rev-vdW-DF2 gives the CH3C(C)NCHC/Ni(111) adsorption system a net Bader charge of the adsorbate of -0.77 e, a ΔΦ upon adsorption (1 adsorbate per 0.85 nm²) of -0.19 eV and a largest harmonic frequency of the adsorbed species of 3032 cm-1. r²SCAN + Boltzmann transport with a constant relaxation time gives CoGe2Y in #63 (after r2SCAN structural relaxation, unit cell with c < a < b) (remark: this method missed its lab check on Hall coefficients for a constant mean free path; so anisotropic that a polycrystal's value can lie far from the mean) an ordinary RH (B ∥ a, B → 0, 295 K) of 3.01 ×10⁻¹⁰ m³/C, a low-field Hall coefficient R0 for H ∥ b at T = 295 K of 0.596 ×10⁻¹⁰ m³/C, a low-field ordinary Hall coefficient RH at 295 K for B ∥ c of 1.43 ×10⁻¹⁰ m³/C and a direction-averaged initial slope dρ_H/dB of the ordinary Hall resistivity at 295 K (negative if electron-like) of 1.68 ×10⁻¹⁰ m³/C. LDA predicts that ZrO2 in the tetragonal P42/nmc phase with 6.25% titanium substitution on the cation sublattice (film constrained in plane to the (111) net of the polar phase, biaxially strained by 0%, own lowest-energy orientation, alloy modeled by one Zr30Ti2O64 SQS) (remark: not checked against measurements) has a shortest edge length of the pseudo-cubic unit cell of 5.025 Å, an intermediate-length cell edge in the pseudocubic setting of 5.037 Å and a largest of the three pseudocubic cell lengths of 5.117 Å. transition-state theory on PBEsol gives a single Al adatom at an A step (with a square microfacet) of Pt(111) (remark: the same calculation in r2SCAN+rVV10 missed its lab check on barriers) a k_edge per path for hopping along the step foot (T = 25 °C) of 0.21 s⁻¹, a k_edge per path for hopping along the step foot (T = 100 °C) of 110 s⁻¹, a k_edge per path for hopping along the step foot (T = 250 °C) of 140000 s⁻¹ and a k_edge per path for hopping along the step foot (T = 400 °C) of 7.4e+06 s⁻¹. ωB97M(2)//PBE0-D3(BJ) gives the gas-phase reaction P(NEt2)3 + NH3 → P(NH2)(NEt2)2 + HNEt2 (remark: not checked against measurements; the barrier from the reactants' complex may be much higher) a one-step barrier height in enthalpy at 298 K with respect to the free reactants of 212.9 kJ mol⁻¹. RPBE//r²SCAN+rVV10 gives the reaction HCl(g) → Cl(surface) + 1/2 H2(g) on β-Si3N4(10-10) (clean starting surface, Cl(ads) surface density 1.5 nm⁻²) (1.32 nm² slab cell) (remark: not checked against measurements; a rebuilt layer, which a real surface needn't reach) an average reaction energy from zero to this coverage of -2.08 eV. scalar-relativistic CCSD(T) gives a neutral V atom interacting with a neutral Fe atom in vacuum (lowest state found, referenced to the free atoms) (remark: not checked against measurements) an interaction energy ΔE_int at 0.6 Å of 531.0 eV, an interaction energy ΔE_int at 0.7 Å of 278.9 eV, an interaction energy ΔE_int at 0.8 Å of 154.2 eV, an interaction energy ΔE_int at 0.9 Å of 87.72 eV, an interaction energy ΔE_int at 1 Å of 49.52 eV and an interaction energy ΔE_int at 1.1 Å of 26.74 eV. PBEsol gives LiTaO3 (lithium metatantalate) in #161 (LiNbO3-type, (01-12)[01-1-1] shear, other stress components relaxed) (remark: not checked against measurements; the crystal gives way abruptly) a critical engineering shear strain at the stress peak of 14.9 %. r²SCAN+rVV10 gives the reaction Zr-O + H2 → Zr-H + H-O of one molecule with one Zr-O bond in amorphous ZrO2 network (breaking one 2.01 Å bond, chosen for its low saddle-point energy, between an attacked Zr with 7 O ligands and a leaving O linking 2 Zr at an angle of 150°) (remark: this method missed its lab check on reaction energies; a learned potential made the glass; other bonds change too; the search is unsure in glasses with a metal; the attacked bond doesn't fully break) an energy of reaction from the separated gas molecule and glass, negative when energetically favored of 0.42 eV. HSE06 gives a Na-on-Ga substitution in corundum-type gallia (defect charge of -2) a Na-O bond length (3 nearest O atoms) of 2.10 Å, a Na–O bond-stretching force constant (3 nearest O neighbours) of 5.3 eV/Å², an interatomic distance r between Na and its 4th–6th closest O atoms of 2.27 Å and a Na–O stretching force constant for the 4th to 6th nearest O atoms of 1.6 eV/Å². r²SCAN gives the (50-52) twin boundary in WC-type WC a shortest C–C interatomic distance of 1.45 Å, a shortest carbon-tungsten distance of 2.10 Å and a shortest W–W interatomic distance of 2.64 Å. PBEsol at r²SCAN's lattice gives C in an interstitial position paired with H in an interstitial position in diamond cubic elemental silicon (Cs geometry, charge q = +1) a length of the C–H bond at the defect center in a supercell of 64 lattice sites with single-k-point sampling of 1.114 Å. r²SCAN+rVV10 gives layered hexagonal phase of AlN containing magnesium at 16.7% and hafnium at 16.7% of the cation sites, constrained to stay flat (cell and ions relaxed to zero stress, single Al32Mg8Hf8N48 SQS cell) a volume per cation site of 21.56 Å3 and a c/a of 1.254. r²SCAN+rVV10 gives Hf(NO3)4 adsorbed on a full inhibitor layer of butanethiol (bound by BuSH → C4H9S* + ½ H2; 5.7 per nm²), less one molecule per cell, on bare Ru(0001) (1.57 nm² cell) (remark: the adsorbed precursor is ionized, so this holds only at about one per cell) a nearest-neighbor distance from the molecule's O to inhibitor H of 2.43 Å, a z-position of the precursor Hf relative to the top heavy atom of the undisturbed layer of 2.0 Å and a sum of the Bader net atomic charges over the adsorbed molecule of -0.49 e. transition-state theory on RPBE//r²SCAN+rVV10 predicts that the etch step (*O)2SiF2 + HF(g) + MeOH(g) → (*O)SiF3 + *OH + CH3OH(g) (HF breaking the Si-O back bond, with MeOH as the proton's relay; once the site has reacted with 1 HF) on amorphous SiO2 surface bearing 4.1 OH per square nanometer (at the Si atom initially bonded to two F (1.57, 1.58 Å) and two O (1.60, 1.61 Å), 1.61 Å bond cleaved, 1.45 nm² surface cell) (remark: r2SCAN+rVV10 missed its lab check on barriers; a higher saddle may lie on the way; one patch of a glass that a learned potential made; one site of one small amorphous model; the products lie above the transition state; the surface is metastable, as it has a lower form) has a log base 10 of the per-second reaction rate constant of the adsorbed species at 25 °C of 0.2, a log base 10 of the per-second reaction rate constant of the adsorbed species at 250 °C of 5.1 and a log base 10 of the per-second reaction rate constant of the adsorbed species at 600 °C of 7.6. transition-state theory on HSE06-D3(BJ)//r²SCAN+rVV10 gives Mo(CO)6 adsorbed on a full inhibitor layer of aniline (bound by aniline + OH* → C6H6N* + H2O; 4.5 per nm²) on amorphous Al2O3 surface bearing 7.2 OH groups per nm² (supercell area 1.11 nm², p_gas = 10 Pa) (remark: not checked against measurements; one patch of a glass that a learned potential made; the slab has a lower form; with estimated vibrations) a log10 of the equilibrium fractional coverage of the molecular (non-dissociated) precursor state at 250 °C, ignoring its reactions of -9.5. rev-vdW-DF2 gives W(CH3C(CH2)(CH3)N)((CH3)3CN)(N(CH3)2)2 adsorbed on W(110) a net Bader charge of the adsorbate of -1.64 e, a ΔΦ upon adsorption (1 adsorbate per 1.78 nm²) of -1.28 eV and a largest harmonic frequency of the adsorbed species of 3067 cm-1. rev-vdW-DF2 predicts that SiBrI3 on Si-terminated tetragonal WSi2(112) (remark: an adsorbate has partly split; some starts fell apart, so it may be short-lived) has a ΔE_ZPE upon adsorption of -0.02 eV, a net Bader charge of the adsorbate of -0.75 e, a ΔΦ upon adsorption (1 adsorbate per 1.24 nm²) of 0.22 eV and a largest harmonic frequency of the adsorbed species of 341 cm-1. optB86b-vdW gives an antiparallel-stacked SnS2 bilayer in the AbC AcB configuration (+4% equibiaxial strain, bottom-up stacking notation, uppercase anions) (remark: not checked against measurements) a dipole potential step (upper vacuum relative to lower vacuum) of 34.0 mV, a rigid-layer shear mode frequency of 23.0 cm-1, an ω_LBM (rigid layers) of 33.5 cm-1 and a ⟨φ⟩_top − ⟨φ⟩_bottom (layer averages of the electrostatic potential at the atoms) of 33.4 mV. r²SCAN+rVV10 predicts that the (001) surface of non-polar orthorhombic (Pbcn) Hf0.5Zr0.5O2 (with water at a chemical potential of -1.5 eV from a free molecule's energy at 0 K, lowest termination found) (remark: not checked against measurements) has a water coverage of 7.1 H2O per nm². LAK on r²SCAN geometries predicts that a Zn atom (bonded to 4 O; 3.71 Å from the defect) at interstitial H (charge -1; as a hydroxyl; nearest metals Zn at 2.3 Å, Ga at 2.4 Å, Zn at 2.6 Å, Ga at 2.7 Å and Zn at 2.7 Å) in amorphous InGaZnO4 (remark: such values missed their lab check; a learned potential made the glass; the structure isn't a minimum in HSE06; it may ionize in a larger cell; metals trap two of the electrons, and in HSE06 such forms are almost never as stable as charge +1; includes a lasting rearrangement of the glass) has a C_Q(⁶⁷Zn) of 20.9 MHz. RPBE//rev-vdW-DF2 gives PF3 adsorbed on Al/Ni-terminated NiAl(110) (slab cell with a surface area of 0.94 nm²) (remark: not checked against measurements) an E_ads per adsorbate at 1.1 nm⁻² (average, negative = bound) of -0.50 eV, an E_ads per adsorbate at 2.1 nm⁻² (average, negative = bound) of -0.47 eV, an E_ads per adsorbate at 3.2 nm⁻² (average, negative = bound) of -0.46 eV, an E_ads per adsorbate at 4.3 nm⁻² (average, negative = bound) of -0.43 eV and an E_ads per adsorbate at 5.3 nm⁻² (average, negative = bound) of -0.03 eV. r²SCAN predicts that O-vacancy defect in an a-Ga-Zn-O film composition of Ga:Zn = 1:2 (atomic) (sample #6 (156 atoms), Fermi level at the CBM, relative to ½O2) (remark: a learned potential made the glass; not checked against measurements) has a formation energy at the most stable site in charge state +2 of 3.16 eV. PBE0-D3(BJ)/SMD//B3LYP-D4 gives the aqueous cleavage of the Si-N bond of Si(NH2)2F-NHSiH3 (a cluster model of silicon nitride) by water (no further explicit waters, etchant at 1 mol/L, associative path) (remark: this method missed its lab check) a product-complex free energy at 25 °C, referenced to the free reactants of -24.5 kJ mol⁻¹.